When BeCaO2 [I-42d] is calculated with DD-PBE0, the onset of strong absorption (10 per μm) is 8.333 eV, the reflectance at 589 nm is 7.393 %, the refractive index at 589 nm is 1.747, the extinction coefficient at 589 nm is 0.000, the refractive index at 193 nm is 1.947 and the extinction coefficient at 193 nm is 0.000. We ran LAK on BaSrSb2O6 [Cm] and found that its onset of strong absorption (10 per μm) is 2.314 eV, its reflectance at 589 nm is 23.55 %, its refractive index at 589 nm is 2.886, its extinction coefficient at 589 nm is 0.018, its refractive index at 193 nm is 2.247 and its extinction coefficient at 193 nm is 0.612. When HfSn4S4Se6 [P3m1] (biaxially strained by +2% in the (0001) plane) is calculated with rev-vdW-DF2, the onset of strong absorption (10 per μm) is 1.511 eV, the reflectance at 589 nm is 37.46 %, the refractive index at 589 nm is 3.728, the extinction coefficient at 589 nm is 1.222, the refractive index at 193 nm is 1.308 and the extinction coefficient at 193 nm is 2.364. When Y6ScGaN8 [P2/m] is calculated with r²SCAN-L, the onset of strong absorption (10 per μm) is 1.579 eV, the reflectance at 589 nm is 30.31 %, the refractive index at 589 nm is 3.183, the extinction coefficient at 589 nm is 0.879, the refractive index at 193 nm is 2.445 and the extinction coefficient at 193 nm is 1.458.